Formula  Symmetry  Case  Theory  Result
Au5Hg  P3m1  -  PBE  calculated density 17.50 g/cm3; avg. NN distance r_NN 2.923 angstrom; length of lattice vector a 3.016 angstrom; length of lattice vector c 28.55 angstrom; average nearest-neighbor distance at the 12-coordinate Au site 2.973 angstrom
ordered Mg0.5Zn0.5O  P3m1  P3m1 configuration, 12% heteroatomic pairs  PBE  calculated density 4.112 g/cm3; avg. NN distance r_NN 1.996 angstrom; length of lattice vector a 3.297 angstrom; length of lattice vector c 20.88 angstrom
ordered Zr0.5Ti0.5Se2  P-4m2  -  PBE  calculated density 5.488 g/cm3; avg. NN distance r_NN 2.640 angstrom; length of lattice vector a 4.560 angstrom; length of lattice vector c 6.620 angstrom; average nearest-neighbor distance at the 2-coordinate Se site 2.640 angstrom
ordered Ge0.75Sn0.25  P21/m  -  r²SCAN  calculated density 5.415 g/cm3; avg. NN distance r_NN 2.525 angstrom; length of lattice vector a 6.879 angstrom; lattice constant b 4.135 angstrom; length of lattice vector c 7.257 angstrom; angle β between the conventional lattice vectors a and c 90.12 deg